{"formula": "tungsten diselenide", "case": "recoil event initiated on the selenium sublattice, 2H polytype, bonded to 3 W, 150-atom cell at 0 K, at r2SCAN+rVV10's lattice, kicked about 3° off the line of one of its bonds, away from that neighbour, 98° from pointing at a bonded neighbour, 133° from the c axis, on a line that passes 2.3 Å from the Se atom 3.0 Å ahead, one trajectory after a recoil of 10.9 eV", "xc": "PBEsol on r2SCAN geometries", "remark": "not checked against measurements", "max. PE over trajectory frames (perfect lattice taken as zero) [eV]": 8.81}
{"formula": "amorphous oxide of Ga and Zn in the atomic ratio 1:1", "case": "Zn atom (bonded to 4 O at 1.88 to 2.28 Å), defect-free, quenched sample 4", "xc": "LAK on r2SCAN geometries", "remark": "such values missed their lab check; a learned potential made the glass", "⁶⁷Zn quadrupole coupling C_Q (eQV_zz/h) [MHz]": 36.1}
{"formula": "tetragonal barium titanate", "case": "Pt incorporated on the Ti sublattice", "xc": "r2SCAN with HSE06 band edges", "remark": "the perfect host is probably unstable at 0 K; a charge may not be stable", "ZPL (e⁻ capture at q = +1) [eV]": 2.41, "relaxation energy for electron capture in charge state +1 [eV]": 0.63, "⟨ħω⟩ (e⁻ capture, initial q = +1) [meV]": 76, "lower-bound estimate of the Huang–Rhys parameter S for electron trapping in charge state +1": 8.4, "classical ΔEb for nonradiative electron capture at charge +1 [eV]": 1.24, "photoluminescence linewidth at 300 K for recombination of a conduction-band electron with the defect in charge state +1 [eV]": 0.54}
{"formula": "rock salt AlN with Ga on 8.33% of the cation sites and Gd on 8.33% of the cation sites", "case": "stress-free, one quasi-random Al40Ga4Gd4N48 cell", "xc": "PBEsol", "remark": "the same calculation in HSE06 missed its lab check; 4f levels left out", "calculated band-gap energy (counting any defect levels) [eV]": 2.7}
{"formula": "amorphous Ga-Zn oxide (Ga:Zn = 1:5)", "case": "O atom (bonded to 1 Ga and 3 Zn; 3.58 Å from the defect) at interstitial H (charge -1; as H on metal; nearest metals Zn at 1.6 Å, Zn at 1.8 Å, Zn at 3.0 Å, Zn at 3.0 Å and Zn at 3.2 Å)", "xc": "HSE06 on r2SCAN geometries", "remark": "such values missed their lab check; a learned potential made the glass; usually not the lowest form at this charge", "¹⁷O quadrupolar coupling constant C_Q [MHz]": 2.96}
{"formula": "thermal ALD of Ir on Ir(111) from IrH(PF3)4, then H2O2", "case": "doses: 10 Pa for 2 s then 100 Pa for 10 s, with 5 s purges", "xc": "a mean-field microkinetic model on r2SCAN+rVV10//rev-vdW-DF2 (worse than guessing on published processes)", "remark": "this model missed its lab check; self-limited growth; not yet steady", "net growth per cycle (GPC) of Ir at 300 °C [atoms/nm²]": 1.6}
{"formula": "the reaction WCl6(g) + 10 SiH3Cl(g) → WSi2(s) + 8 SiCl2(g) + 15 H2(g)", "xc": "CCSD(T) with measured sublimation enthalpies and rev-vdW-DF2's formation energy of the solid", "ΔrH(298 K) [eV]": 5.58}
{"formula": "hexagonal lanthanum oxide", "sg": "P-3m1", "case": "vacancy–Al complex (V_O–Al_La), charge -1, at a 4-fold site of O, C1 but nearly Cs symmetry, local vibrational mode: the highest of 2", "xc": "r²SCAN", "remark": "its lab check passed, but had no case like this", "harmonic vibrational wavenumber [cm^-1]": 587, "harmonic frequency ω with an O atom 1.84 Å away from the defect's Al labeled as ¹⁸O instead of ¹⁶O [cm^-1]": 581}
{"formula": "reaction 9 Cu(P(CH3)3)Cp(g) + 7 Al(CH3)3(g) → Cu9Al4(s) + 3 Al(CH3)2Cp(g) + 6 CpH(g) + 9 P(CH3)3(g) + 15/2 C2H4(g) + 9/2 H2(g)", "xc": "RPBE//rev-vdW-DF2", "remark": "this method missed its lab check, putting depositions too far uphill", "electronic energy of reaction [eV]": 1.36, "ΔG_rxn (200 °C, each gas at 1 bar) [eV]": -6.92, "ΔG_rxn (300 °C, each gas at 1 bar) [eV]": -8.40, "ΔG_rxn (400 °C, each gas at 1 bar) [eV]": -9.84}
{"formula": "WF6 on a GaAs(110) slab terminated by one OH per top Ga atom and one H per top As atom", "case": "coverage 0.74 per nm², intact", "xc": "ωB97M-V//r2SCAN+rVV10", "remark": "not checked against measurements; the surface is metastable, as it has a lower form; at best metastable, as a reacted form is lower in r2SCAN+rVV10", "binding energy to the surface (negative if bound) [eV]": -1.14}
{"formula": "gallium nitride", "case": "vacancy–Be complex (V_Ga–Be_Ga), charge -2, spin 1, about C1 symmetry, nucleus: Ga with 4 N at 1.93 to 1.97 Å, 1.93 Å from the atom with the most spin", "xc": "HSE06", "nuclear quadrupole coupling constant (NQCC) of gallium-69 [MHz]": -11.9, "η": 0.47, "net spin within the atom's Voronoi cell [electrons]": -0.001, "s contribution to the site's PAW-sphere spin magnetisation [electrons]": -0.006, "l = 1 component of the spin population in the atom's PAW sphere [electrons]": -0.011, "d-orbital spin population in the atom's PAW sphere [electrons]": 0.011}
{"formula": "rutile SnO2", "sg": "P42/mnm", "case": "Ga on Sn's site next to N on O's site, charge -1, spin 1/2, about C2v symmetry, nucleus: Ga with 5 O at 1.98 to 2.04 Å and 1 N at 2.03 Å, part of the defect, 2.03 Å from the atom with the most spin", "xc": "DD-PBE0 on HSE06 geometries", "remark": "the sign means little, as η is near 1", "nuclear quadrupole coupling constant (NQCC) of gallium-69 [MHz]": 17.2}
{"formula": "bare cubic TaN(100), distorted", "case": "reaction Hf(NMe2)3* → Hf(NMe2)2* + NMe2* (further dissociation; following Hf(NMe2)4 → Hf(NMe2)3* + NMe2*; the grafted Hf is bonded to one N of the surface), 1.54 nm² cell", "xc": "rev-vdW-DF2//r2SCAN+rVV10", "remark": "not checked against measurements; its electronic state is in doubt; the ideal slab's distortion is peculiar to this cell", "forward reaction barrier, Ea,fwd [eV]": 1.29, "activation energy for the back reaction [eV]": 0.32}
{"formula": "zinc oxide", "case": "Sn–N complex (Sn_Zn–N_O), in its lowest form at each charge", "xc": "DD-r2SCAN", "remark": "not checked against measurements", "lowest principal elastic dipole moment at charge +1 and EF = Ev (positive sign: defect expands the lattice) [eV]": 7.9, "second-largest principal value of the elastic dipole tensor Pij at q = +1 with the Fermi level at the valence band edge (positive sign for expansion) [eV]": 9.5, "highest principal component of the elastic dipole tensor, P_max (charge state +1, Fermi level at the valence band maximum, positive for expansion of the host) [eV]": 9.8}
{"formula": "amorphous indium gallium zinc oxide with an atomic ratio of In:Ga:Zn = 10:1:1", "case": "Zn atom (bonded to 4 O; 2.40 Å from the defect) at interstitial H (charge -1; as a hydroxyl; nearest metals In at 2.3 Å, Zn at 2.4 Å, In at 2.5 Å, In at 2.7 Å and In at 2.9 Å)", "xc": "r²SCAN", "remark": "such values missed their lab check; a learned potential made the glass; it may ionize in a larger cell; metals trap two of the electrons, and in HSE06 such forms are almost never as stable as charge +1; includes a lasting rearrangement of the glass", "⁶⁷Zn quadrupole coupling C_Q (eQV_zz/h) [MHz]": 30.4, "quadrupole asymmetry parameter η": 0.39}
{"formula": "transfer of one H atom from adsorbed cyclo[C(CH)CCHCHCH] to the surface, giving cyclo[C(CH)CCCHCH]*, on the aluminum-terminated (10-11) facet of Ni2Al3", "xc": "harmonic transition-state theory on r2SCAN+rVV10//rev-vdW-DF2", "remark": "the same calculation in rev-vdW-DF2 missed its lab check on barriers", "log₁₀ of the forward rate constant kf (s⁻¹) at 200 °C": -0.4, "log₁₀ of the forward rate constant kf (s⁻¹) at 300 °C": 1.9, "log₁₀ of the forward rate constant kf (s⁻¹) at 400 °C": 3.6, "log10 of the reverse rate constant in s⁻¹ at 300 °C, per site at unit coverages": 1.3}
{"formula": "amorphous indium gallium zinc oxide with an atomic ratio of In:Ga:Zn = 4:1:1", "case": "In atom (with a share of the trapped electrons; neighbours O at 2.15, 2.20, 2.26, 2.37 and 2.51 Å; nearest metal Ga at 2.81 Å; 1.71 Å from the defect) at an O vacancy with one H 2.6 Å away (charge -1; as H on metal; the missing O was bonded to 3 In and 1 Zn; the metals nearest to the vacant site are Ga at 1.7 Å, In at 1.7 Å, In at 2.5 Å, In at 2.9 Å and Zn at 3.2 Å)", "xc": "LAK on r2SCAN geometries", "remark": "such values missed their lab check, which had only other elements; a learned potential made the glass; metals trap two of the electrons, and in HSE06 such forms are almost never as stable as charge +1", "¹¹⁵In quadrupolar coupling constant C_Q [MHz]": -205, "quadrupole asymmetry parameter η": 0.28}
{"formula": "beta-Ga2O3", "sg": "C2/m", "case": "S on O's site, on the O site with 3 Ga neighbours at a mean 1.91 Å, net spin 0 μB at charge +2 and 1 μB at charge +1", "xc": "DD-r2SCAN", "remark": "a lower electronic state was found; one charge is never the lowest (negative U); one vibration describes it poorly; the host also self-traps holes; such barriers missed their lab check, and real ones can be far lower", "classical hole capture barrier at charge +1 from the configuration coordinate diagram [eV]": 0.12}
{"formula": "Ga atom inserted into amorphous Ta2O5", "case": "charge +3, mean over cells", "xc": "r²SCAN", "remark": "not checked against measurements; a learned potential made the glass", "Em (10 Å, from lowest-energy site) [eV]": 2.21}
{"formula": "reaction Sc(Me-amd)Cp2(g) + 3/2 SiH3N(CH3)2(g) → ScSi(s) + 27/4 C2H4(g) + 7/2 HCN(g) + 1/2 SiH4(g)", "case": "Me-amd: N,N'-dimethylacetamidinate", "xc": "RPBE//rev-vdW-DF2", "remark": "this method missed its lab check, putting depositions too far uphill", "electronic energy of reaction [eV]": 7.68, "ΔG_rxn (200 °C, each gas at 1 bar) [eV]": 0.94, "ΔG_rxn (300 °C, each gas at 1 bar) [eV]": -0.34, "ΔG_rxn (400 °C, each gas at 1 bar) [eV]": -1.61}
{"formula": "zirconium nitride", "sg": "Fm-3m", "case": "(111)-oriented surface, 15.9 Å slab, relaxed in the 1×1 cell, cut between atomic planes 1.32 Å apart, with N outermost on one side and Zr on the other, on the side cut with N outermost, for the outermost N atom", "xc": "r²SCAN", "remark": "r2SCAN probably overstates the clean faces' magnetism", "z − z_bulk (z along the outward surface normal) [Å]": -0.32, "magnitude of the lateral shift from the unrelaxed bulk position [Å]": 0.00, "QTAIM atomic charge [e]": -1.58, "shortest N-Zr interatomic distance [Å]": 2.021, "atomic magnetic moment [μB]": 0.00}
{"formula": "B at the symmetric Σ9 (114)[1-10] tilt GB in Rh (fcc)", "case": "0.82 solute atoms per nm²", "xc": "r²SCAN", "remark": "this method missed its lab check", "min. E_seg, E(most stable segregation site) − E(most stable site in bulk Rh) [eV]": -0.62}
{"formula": "amorphous indium gallium zinc oxide with an atomic ratio of In:Ga:Zn = 5:1:3", "case": "Zn atom (bonded to 5 O; 3.49 Å from the defect) at an O vacancy (charge 0; the missing O was bonded to 2 In and 2 Zn; nearest metals Zn at 1.5 Å, In at 1.9 Å, In at 2.0 Å, Zn at 2.9 Å and Zn at 3.5 Å)", "xc": "r²SCAN", "remark": "not checked against measurements; a learned potential made the glass; the structure isn't a minimum in HSE06; with the core hole its sign may differ", "Zn 1s BE shift (initial state only) vs. mean Zn BE of the defect-free film [eV]": -0.11, "initial-state Zn 1s core-level binding energy shift relative to the same atom in the defect-free structure [eV]": -0.03}
{"formula": "decomposition of surface-bound Al(CH3CH(CH2)CH3)(C5H5) into adsorbed Al(CH3CH(CH2)CH3) and cyclopentadienyl fragments on the (110) face of RuAl terminated by aluminum and ruthenium", "xc": "rev-vdW-DF2", "remark": "this method puts whole depositions too far uphill; an adsorbate's ring lies on the surface, and has nearly left its metal", "ΔE_rxn (species adsorbed separately) [eV]": -0.41}
{"formula": "amorphous indium gallium zinc oxide with an atomic ratio of In:Ga:Zn = 2:3:1", "case": "O atom (neighbours Ga at 1.84 Å (which has 4 O), Ga at 1.91 Å (5 O), In at 2.22 Å (5 O); 2.49 Å from the defect) at an O vacancy (charge 0; the missing O was bonded to 1 In and 2 Ga; nearest metals Ga at 1.5 Å, In at 1.9 Å, Ga at 2.4 Å, Ga at 3.3 Å and Ga at 3.7 Å)", "xc": "r²SCAN", "remark": "not checked against measurements; a learned potential made the glass; with the core hole its sign may differ", "O 1s BE shift (initial state only) vs. mean O BE of the defect-free film [eV]": -0.14, "initial-state O 1s core-level binding energy shift relative to the same atom in the defect-free structure [eV]": 0.35}
{"formula": "H3O⁺-assisted acid hydrolysis of the Ge-Ge σ bond in Ge(GeH3)3-GeH3 in water (cluster model of germanium)", "case": "3 further explicit waters, etchant at 1 mol/L, direct path with no adduct", "xc": "PBE0-D3(BJ)/SMD//B3LYP-D4", "remark": "this method missed its lab check", "Gibbs free energy of the reactant complex relative to the separated reactants at 25 °C [kJ mol⁻¹]": 27.4, "free energy of activation (ΔG‡) measured from the separate reactants for Ge-Ge bond rupture accompanied by Ge-O bond formation and 2 hydrogen transfers at 25 °C [kJ mol⁻¹]": 188.9, "ΔG of the product complex vs. separated reactants (25 °C) [kJ mol⁻¹]": 66.8}
{"formula": "single Mo adatom at an A step (with a square microfacet) of Zr(0001)", "xc": "transition-state theory on PBEsol", "remark": "the same calculation in r2SCAN+rVV10 missed its lab check on barriers", "periphery-diffusion hopping rate per path along the foot of the step at 25 °C [s⁻¹]": 0.058, "periphery-diffusion hopping rate per path along the foot of the step at 100 °C [s⁻¹]": 35, "periphery-diffusion hopping rate per path along the foot of the step at 250 °C [s⁻¹]": 51000, "periphery-diffusion hopping rate per path along the foot of the step at 400 °C [s⁻¹]": 2.9e+06}
{"formula": "MoP", "sg": "P-6m2", "case": "dissolved Au, rich limits set by the pure elements or spontaneous vacancies, ignoring other compounds", "xc": "optB86b-vdW on r2SCAN geometries", "remark": "the same calculation in r2SCAN missed its lab check; this route is in doubt", "Q (V_Mo mechanism, equilibrium, Mo-rich, from the most stable site) [eV]": 7.29, "activation energy for Mo-vacancy-mediated diffusion at equilibrium under P-rich conditions, referenced to the most stable site [eV]": 4.45}
{"formula": "amorphous In-Ga oxide (In:Ga = 1:1)", "case": "Ga atom (bonded to 4 O; 2.75 Å from the defect) at interstitial H (charge -1; as a hydroxyl; nearest metals In at 2.4 Å, Ga at 2.4 Å, Ga at 2.5 Å, Ga at 2.8 Å and Ga at 3.1 Å)", "xc": "LAK on r2SCAN geometries", "remark": "such values missed their lab check; a learned potential made the glass; it may ionize in a larger cell; metals trap two of the electrons, and in HSE06 such forms are almost never as stable as charge +1", "⁷¹Ga C_Q [MHz]": 23.4}
{"formula": "clean Si(001)-(2×1) surface", "case": "reaction B(CH3)3(g) → B(CH3)2* + CH3* (dissociative adsorption; the two halves go to the two atoms of one dimer) at whichever two nearby dimer atoms give the lowest path (bare Si and bare Si), 2.36 nm² cell", "xc": "transition-state theory on RPBE//r2SCAN+rVV10", "remark": "r2SCAN+rVV10 missed its lab check on barriers", "log10 reaction rate (s⁻¹ per free site, from the gas, 1 Torr, 400 °C)": -3.4, "log10 reaction rate (s⁻¹ per free site, from the gas, 1 Torr, 600 °C)": -2.6, "log10 reaction rate (s⁻¹ per free site, from the gas, 1 Torr, 800 °C)": -2.0, "log10 reaction rate (s⁻¹ per free site, from the gas, 1 Torr, 1000 °C)": -1.6}
{"formula": "Ta5N6", "sg": "P6_3/mcm", "case": "Rh incorporated on the Ta sublattice, the lowest of the inequivalent sites", "xc": "optB86b-vdW on r2SCAN geometries", "remark": "not checked against measurements", "solution energy of Rh relative to bulk Rh and bulk Ta [eV]": 3.48}
{"formula": "gas-phase oxidative addition CuCp + SiH2Cl2 → Cu(SiH2Cl)CpCl", "xc": "ωB97X-D3(BJ)", "Hirshfeld charge of Cu in the first reactant [e]": 0.42, "Si–Cl bond length (reacting bond, second reactant) [Å]": 2.04, "Si–Cl Mayer bond order in the second reactant (reacting bond)": 1.18, "q_Hirshfeld(Si) in reactant 2 [e]": 0.35}